Computed values

compound & space group & method & result \\
\hline
Co$_{2}$Ge$_{2}$La$_{2}$N & C2/m & DFT (r2SCAN) & EFG tensor eigenvalue V$_{zz}$ for La -4.89 ×10²¹ V/m²; La quadrupolar asymmetry parameter η$_{Q}$ 0.85; absolute value of the nuclear quadrupole coupling constant of lanthanum 24.4 MHz; frequency of the uppermost La NQR line 4.82 MHz; EFG tensor eigenvalue V$_{zz}$ for Co 3.12 ×10²¹ V/m²; Co quadrupolar asymmetry parameter η$_{Q}$ 0.13 \\
Ca$_{3}$Cu$_{2}$Ni$_{4}$ & C2/m & DFT (r2SCAN) & EFG tensor eigenvalue V$_{zz}$ for Cu 3.87 ×10²¹ V/m²; Cu quadrupolar asymmetry parameter η$_{Q}$ 0.59; absolute value of the nuclear quadrupole coupling constant of copper 20.6 MHz; frequency of the uppermost Cu NQR line 10.9 MHz \\
BaCl$_{5}$Pu & C2/c & r²SCAN+U & EFG tensor eigenvalue V$_{zz}$ for Ba -4.91 ×10²¹ V/m²; Ba quadrupolar asymmetry parameter η$_{Q}$ 0.46; absolute value of the nuclear quadrupole coupling constant of barium 28.0 MHz; frequency of the uppermost Ba NQR line 14.5 MHz \\
GaO$_{6}$TeTl & P$\bar{3}$1c & DFT (r2SCAN) & EFG tensor eigenvalue V$_{zz}$ for Tl -3.01 ×10²¹ V/m²; Tl quadrupolar asymmetry parameter η$_{Q}$ 0.00; EFG tensor eigenvalue V$_{zz}$ for Ga 2.23 ×10²¹ V/m²; Ga quadrupolar asymmetry parameter η$_{Q}$ 0.00; absolute value of the nuclear quadrupole coupling constant of gallium 9.23 MHz; frequency of the uppermost Ga NQR line 4.62 MHz \\
CdGeNa$_{2}$S$_{4}$ & I$\bar{4}$ & r²SCAN+rVV10 & EFG tensor eigenvalue V$_{zz}$ for S 13.8 ×10²¹ V/m²; S quadrupolar asymmetry parameter η$_{Q}$ 0.46; absolute value of the nuclear quadrupole coupling constant of sulfur 23.2 MHz; frequency of the uppermost S NQR line 12.0 MHz \\
CuGeMg$_{2}$ & P2$_{1}$/m & DFT (r2SCAN) & EFG tensor eigenvalue V$_{zz}$ for Cu 2.66 ×10²¹ V/m²; Cu quadrupolar asymmetry parameter η$_{Q}$ 0.31; absolute value of the nuclear quadrupole coupling constant of copper 14.1 MHz; frequency of the uppermost Cu NQR line 7.17 MHz; EFG tensor eigenvalue V$_{zz}$ for Ge 8.46 ×10²¹ V/m²; Ge quadrupolar asymmetry parameter η$_{Q}$ 0.73 \\
FeLa$_{3}$O$_{6}$S$_{3}$W & P6$_{3}$/m & DFT (r2SCAN) & EFG tensor eigenvalue V$_{zz}$ for La -4.21 ×10²¹ V/m²; La quadrupolar asymmetry parameter η$_{Q}$ 0.42; absolute value of the nuclear quadrupole coupling constant of lanthanum 21.0 MHz; frequency of the uppermost La NQR line 4.42 MHz; EFG tensor eigenvalue V$_{zz}$ for Fe -0.186 ×10²¹ V/m²; Fe quadrupolar asymmetry parameter η$_{Q}$ 0.00 \\
TiV3 & P4/nmm & DFT (r2SCAN) & EFG tensor eigenvalue V$_{zz}$ for Ti -0.09 ×10²¹ V/m²; Ti quadrupolar asymmetry parameter η$_{Q}$ 0.62; absolute value of the nuclear quadrupole coupling constant of titanium 0.517 MHz; frequency of the uppermost Ti NQR line 0.106 MHz \\
RaPbTeO$_{6}$ & P312, #149 & DFT (r2SCAN) & EFG tensor eigenvalue V$_{zz}$ for Ra -23.7 ×10²¹ V/m²; Ra quadrupolar asymmetry parameter η$_{Q}$ 0.00; EFG tensor eigenvalue V$_{zz}$ for Pb 14.2 ×10²¹ V/m²; Pb quadrupolar asymmetry parameter η$_{Q}$ 0.00; EFG tensor eigenvalue V$_{zz}$ for Te 1.47 ×10²¹ V/m²; Te quadrupolar asymmetry parameter η$_{Q}$ 0.00 \\
La$_{2}$Th & I4/mmm & DFT (r2SCAN) & EFG tensor eigenvalue V$_{zz}$ for La -4.94 ×10²¹ V/m²; La quadrupolar asymmetry parameter η$_{Q}$ 0.00; absolute value of the nuclear quadrupole coupling constant of lanthanum 24.6 MHz; frequency of the uppermost La NQR line 5.27 MHz; EFG tensor eigenvalue V$_{zz}$ for Th 16.0 ×10²¹ V/m²; Th quadrupolar asymmetry parameter η$_{Q}$ 0.00 \\
CaLaIr2Al & Imm2 & DFT (r2SCAN) & EFG tensor eigenvalue V$_{zz}$ for Ca -3.26 ×10²¹ V/m²; Ca quadrupolar asymmetry parameter η$_{Q}$ 0.43; absolute value of the nuclear quadrupole coupling constant of calcium 3.21 MHz; frequency of the uppermost Ca NQR line 0.675 MHz; EFG tensor eigenvalue V$_{zz}$ for La -12.1 ×10²¹ V/m²; La quadrupolar asymmetry parameter η$_{Q}$ 0.41 \\
Br$_{6}$GeLi$_{2}$Pb & R3 & r²SCAN+rVV10 & EFG tensor eigenvalue V$_{zz}$ for Pb -3.86 ×10²¹ V/m²; Pb quadrupolar asymmetry parameter η$_{Q}$ 0.00; EFG tensor eigenvalue V$_{zz}$ for Ge -2.30 ×10²¹ V/m²; Ge quadrupolar asymmetry parameter η$_{Q}$ 0.00; absolute value of the nuclear quadrupole coupling constant of germanium 10.9 MHz; frequency of the uppermost Ge NQR line 1.82 MHz \\
B$_{2}$BiLuO$_{6}$ & R$\bar{3}$ & DFT (r2SCAN) & EFG tensor eigenvalue V$_{zz}$ for Lu -10.2 ×10²¹ V/m²; Lu quadrupolar asymmetry parameter η$_{Q}$ 0.00; absolute value of the nuclear quadrupole coupling constant of lutetium 857 MHz; frequency of the uppermost Lu NQR line 184 MHz; EFG tensor eigenvalue V$_{zz}$ for Bi -7.17 ×10²¹ V/m²; Bi quadrupolar asymmetry parameter η$_{Q}$ 0.00 \\
NiZn2Al & P63/mmc & DFT (r2SCAN) & EFG tensor eigenvalue V$_{zz}$ for Ni -2.76 ×10²¹ V/m²; Ni quadrupolar asymmetry parameter η$_{Q}$ 0.00; absolute value of the nuclear quadrupole coupling constant of nickel 10.8 MHz; frequency of the uppermost Ni NQR line 5.41 MHz; EFG tensor eigenvalue V$_{zz}$ for Zn -2.66 ×10²¹ V/m²; Zn quadrupolar asymmetry parameter η$_{Q}$ 0.00 \\
Cs$_{2}$PbTe$_{4}$Zn$_{2}$ & C2/m & r²SCAN+rVV10 & EFG tensor eigenvalue V$_{zz}$ for Zn -3.10 ×10²¹ V/m²; Zn quadrupolar asymmetry parameter η$_{Q}$ 0.44; absolute value of the nuclear quadrupole coupling constant of zinc 9.14 MHz; frequency of the uppermost Zn NQR line 2.65 MHz \\
Rb3YF6 & I4/mmm & DFT (r2SCAN) & EFG tensor eigenvalue V$_{zz}$ for Y 4.83 ×10²¹ V/m²; Y quadrupolar asymmetry parameter η$_{Q}$ 0.00 \\
C$_{6}$H$_{4}$Cl$_{2}$CuN$_{2}$S & P2$_{1}$/m & r²SCAN+rVV10 & EFG tensor eigenvalue V$_{zz}$ for Cu -12.7 ×10²¹ V/m²; Cu quadrupolar asymmetry parameter η$_{Q}$ 0.06; absolute value of the nuclear quadrupole coupling constant of copper 67.6 MHz; frequency of the uppermost Cu NQR line 33.8 MHz; EFG tensor eigenvalue V$_{zz}$ for N -4.34 ×10²¹ V/m²; N quadrupolar asymmetry parameter η$_{Q}$ 0.95 \\
Ag$_{3}$CrF$_{6}$ & R$\bar{3}$c & r²SCAN+U & EFG tensor eigenvalue V$_{zz}$ for F 7.37 ×10²¹ V/m²; F quadrupolar asymmetry parameter η$_{Q}$ 0.20 \\
Ag$_{3}$AlCa$_{2}$ & P6$_{3}$/mmc & DFT (r2SCAN) & EFG tensor eigenvalue V$_{zz}$ for Al 0.81 ×10²¹ V/m²; Al quadrupolar asymmetry parameter η$_{Q}$ 0.00; absolute value of the nuclear quadrupole coupling constant of aluminum 2.89 MHz; frequency of the uppermost Al NQR line 0.866 MHz \\
Li$_{4}$O$_{6}$ScU & C2 & r²SCAN+U & EFG tensor eigenvalue V$_{zz}$ for Sc 1.14 ×10²¹ V/m²; Sc quadrupolar asymmetry parameter η$_{Q}$ 0.39; absolute value of the nuclear quadrupole coupling constant of scandium 6.06 MHz; frequency of the uppermost Sc NQR line 1.28 MHz \\
CuRu$_{5}$Zr$_{6}$ & Immm & DFT (r2SCAN) & EFG tensor eigenvalue V$_{zz}$ for Cu 0.94 ×10²¹ V/m²; Cu quadrupolar asymmetry parameter η$_{Q}$ 0.06; absolute value of the nuclear quadrupole coupling constant of copper 5.00 MHz; frequency of the uppermost Cu NQR line 2.50 MHz \\
PrCu2Si2 & I4/mmm & DFT (r2SCAN) & EFG tensor eigenvalue V$_{zz}$ for Cu -1.46 ×10²¹ V/m²; Cu quadrupolar asymmetry parameter η$_{Q}$ 0.00; absolute value of the nuclear quadrupole coupling constant of copper 7.75 MHz; frequency of the uppermost Cu NQR line 3.87 MHz; EFG tensor eigenvalue V$_{zz}$ for Si 1.75 ×10²¹ V/m²; Si quadrupolar asymmetry parameter η$_{Q}$ 0.00 \\
AuBiNb & I4/mmm & DFT (r2SCAN) & EFG tensor eigenvalue V$_{zz}$ for Nb -6.80 ×10²¹ V/m²; Nb quadrupolar asymmetry parameter η$_{Q}$ 0.35; absolute value of the nuclear quadrupole coupling constant of niobium 52.6 MHz; frequency of the uppermost Nb NQR line 8.68 MHz; EFG tensor eigenvalue V$_{zz}$ for Bi -26.7 ×10²¹ V/m²; Bi quadrupolar asymmetry parameter η$_{Q}$ 0.00 \\
AgInTi & Cmcm & DFT (r2SCAN) & EFG tensor eigenvalue V$_{zz}$ for Ti 0.48 ×10²¹ V/m²; Ti quadrupolar asymmetry parameter η$_{Q}$ 0.41; absolute value of the nuclear quadrupole coupling constant of titanium 2.89 MHz; frequency of the uppermost Ti NQR line 0.609 MHz; EFG tensor eigenvalue V$_{zz}$ for Ag 0.95 ×10²¹ V/m²; Ag quadrupolar asymmetry parameter η$_{Q}$ 0.26 \\
BaCa$_{3}$Ni$_{2}$ & C2/m & r²SCAN+rVV10 & EFG tensor eigenvalue V$_{zz}$ for Ba 8.64 ×10²¹ V/m²; Ba quadrupolar asymmetry parameter η$_{Q}$ 0.60; absolute value of the nuclear quadrupole coupling constant of barium 49.3 MHz; frequency of the uppermost Ba NQR line 26.1 MHz \\
Ni9AlSb2 & P4/mmm & DFT (r2SCAN) & EFG tensor eigenvalue V$_{zz}$ for Al -0.09 ×10²¹ V/m²; Al quadrupolar asymmetry parameter η$_{Q}$ 0.00; absolute value of the nuclear quadrupole coupling constant of aluminum 0.329 MHz; frequency of the uppermost Al NQR line 0.099 MHz; EFG tensor eigenvalue V$_{zz}$ for Sb 2.40 ×10²¹ V/m²; Sb quadrupolar asymmetry parameter η$_{Q}$ 0.00 \\
Pb2ScInBr8 & P2/m & r²SCAN+rVV10 & EFG tensor eigenvalue V$_{zz}$ for Pb -9.14 ×10²¹ V/m²; Pb quadrupolar asymmetry parameter η$_{Q}$ 0.45; EFG tensor eigenvalue V$_{zz}$ for Sc 1.10 ×10²¹ V/m²; Sc quadrupolar asymmetry parameter η$_{Q}$ 0.26; absolute value of the nuclear quadrupole coupling constant of scandium 5.86 MHz; frequency of the uppermost Sc NQR line 1.25 MHz \\
Ba$_{3}$MoO$_{9}$Ti$_{2}$ & C2/m & r²SCAN+U & EFG tensor eigenvalue V$_{zz}$ for Ti -1.52 ×10²¹ V/m²; Ti quadrupolar asymmetry parameter η$_{Q}$ 0.02; absolute value of the nuclear quadrupole coupling constant of titanium 9.10 MHz; frequency of the uppermost Ti NQR line 1.95 MHz; EFG tensor eigenvalue V$_{zz}$ for Mo -8.16 ×10²¹ V/m²; Mo quadrupolar asymmetry parameter η$_{Q}$ 0.01 \\
CaCl$_{6}$GePb & P4$_{2}$nm & r²SCAN+rVV10 & EFG tensor eigenvalue V$_{zz}$ for Ca 0.85 ×10²¹ V/m²; Ca quadrupolar asymmetry parameter η$_{Q}$ 0.31; absolute value of the nuclear quadrupole coupling constant of calcium 0.839 MHz; frequency of the uppermost Ca NQR line 0.178 MHz; EFG tensor eigenvalue V$_{zz}$ for Pb -5.74 ×10²¹ V/m²; Pb quadrupolar asymmetry parameter η$_{Q}$ 0.65 \\
Zr3Zn2Al3 & Cmcm & DFT (r2SCAN) & EFG tensor eigenvalue V$_{zz}$ for Zn 3.22 ×10²¹ V/m²; Zn quadrupolar asymmetry parameter η$_{Q}$ 0.43; absolute value of the nuclear quadrupole coupling constant of zinc 9.49 MHz; frequency of the uppermost Zn NQR line 2.75 MHz \\
C$_{14}$H$_{20}$N$_{2}$O$_{2}$ & P2$_{1}$/c & r²SCAN+rVV10 & EFG tensor eigenvalue V$_{zz}$ for O -18.8 ×10²¹ V/m²; O quadrupolar asymmetry parameter η$_{Q}$ 0.82; absolute value of the nuclear quadrupole coupling constant of oxygen 11.6 MHz; frequency of the uppermost O NQR line 3.17 MHz; EFG tensor eigenvalue V$_{zz}$ for N -10.8 ×10²¹ V/m²; N quadrupolar asymmetry parameter η$_{Q}$ 0.04 \\
CsKFe2S4 & C2 & r²SCAN+rVV10 & EFG tensor eigenvalue V$_{zz}$ for Cs 4.48 ×10²¹ V/m²; Cs quadrupolar asymmetry parameter η$_{Q}$ 0.42; absolute value of the nuclear quadrupole coupling constant of cesium 0.371 MHz; frequency of the uppermost Cs NQR line 0.078 MHz; EFG tensor eigenvalue V$_{zz}$ for K -0.70 ×10²¹ V/m²; K quadrupolar asymmetry parameter η$_{Q}$ 0.89 \\